First-principles data

Crystal  Space group  System  Theory  Remark  Result
Zr$_2$C  R$\bar{3}$m, No. 166  -  r2SCAN  -  shear modulus μ 64 GPa; Young's modulus E 164 GPa
Hf$_3$SnO$_8$  P2, No. 3  -  r²SCAN+rVV10  -  shear modulus μ 80 GPa; Young's modulus E 209 GPa
LaPtTlH2  P63/mmc  -  r2SCAN  -  total magnetic moment per atom 0.00 μB/atom
UFeB$_4$  Pbam, No. 55  (2 1 1) surface  r²SCAN+rVV10  -  surface energy 2.70 J/m²
Bi2Ru2O7  Fd-3m  -  r2SCAN  -  enthalpy of formation -1.23 eV atom⁻¹
Zr$_5$TiN$_6$  P6$_3$/mcm, No. 193  (11$\bar{2}$0) surface  the study of adsorption in HSE06+D4 (starting from r²SCAN's structures)  -  H* adsorption energy ΔE$_{ads}$ (hybrid DFT, HSE06+D4) -1.17 eV; S* adsorption energy ΔE$_{ads}$ (hybrid DFT, HSE06+D4) -3.15 eV; HSE06-D4 adsorption energy of H relative to that of S 1.98 eV
CaBiO$_2$Cl  P2$_1$/m, No. 11  -  r²SCAN+rVV10  -  volume per atom 19.4 Å³ per atom
Sb$_2$TeS$_2$  R$\bar{3}$m, No. 166  -  optB86b-vdW  -  total magnetic moment per atom 0.00 μB/atom
TmMnGe  P$\bar{6}$2m, No. 189  -  r2SCAN  4f moments left out  total magnetic moment per atom 0.00 μB/atom
Sc$_5$SiSe$_5$  C2/m, No. 12  -  r2SCAN  -  surface energy γ of the lowest-energy face in its most stable termination 0.54 J/m²; work function ϕ of the energetically favoured termination of the easiest-to-form crystal face 3.88 eV
Au$_3$AsS$_4$  I$\bar{4}$2m, No. 121  -  r2SCAN  -  volume per atom 22.1 Å³ per atom
VS$_2$I$_2$  P$\bar{1}$, No. 2  -  HSE06  -  theoretical minimum direct band gap 1.97 eV
NaInCl$_4$  C2/m, No. 12  -  HSE06  -  theoretical bandgap energy 4.54 eV
KP  P212121  -  r²SCAN+rVV10  -  enthalpy of formation -0.56 eV atom⁻¹
ZrO$_2$  Pca2$_1$, No. 29  gold dopant on a zirconium site  r²SCAN, against HSE06's band edges  -  donor ionization energy 4.09 eV; acceptor ionisation energy (E$_A$ − E$_V$) 1.59 eV; ionisation energy of the defect's deepest level with respect to the closer band edge 2.51 eV
BaLa$_2$Te$_3$  P$\bar{3}$m1, No. 164  (10$\bar{1}$2) surface  r²SCAN+rVV10  -  surface energy 0.52 J/m²
Y4SnN3  P63/mmc  -  r2SCAN  -  total magnetic moment per atom 0.00 μB/atom
Y6Pd2Zn  Immm  -  PBEsol  -  mass per unit volume 5.98 g/cm^3; ΔE vs. competing phases 14 meV/atom; density of states at the Fermi energy 1.05 per eV per atom
In$_{17}$Al$_6$SbO$_{36}$  P1, No. 1  start: r²SCAN  GW (G₀W₀@r²SCAN)  -  theoretical bandgap energy 1.86 eV
Y$_6$Al$_2$SiS$_{14}$  P3, No. 143  -  HSE06  -  theoretical minimum direct band gap 3.59 eV; theoretical band gap including spin-orbit coupling 3.38 eV
Ni5Cu3  R-3m  -  r2SCAN  -  mass per unit volume 9.27 g/cm^3; ΔE vs. competing phases 15 meV/atom; cohesive energy 4.35 eV atom⁻¹; density of states at the Fermi energy 0.84 per eV per atom
In$_5$SnSb$_3$Te  P1, No. 1  start: HSE06  G₀W₀@HSE06  -  lowest direct HSE06+G0W0 bandgap 0.29 eV; minimum direct gap minus fundamental gap (G0W0 on HSE06) 0.00 eV
Mn7GeN2  P4/mmm  -  r2SCAN  -  total magnetic moment per atom 0.26 μB/atom
Cu8Zn3  C2/m  (113) surface  r²SCAN+rVV10  -  vacuum work function 4.93 eV